Simulation summary

Crystal, Space group, Functional, Theoretical minimum direct band gap [eV]
TaBF8, P21, r2SCAN+rVV10, 6.23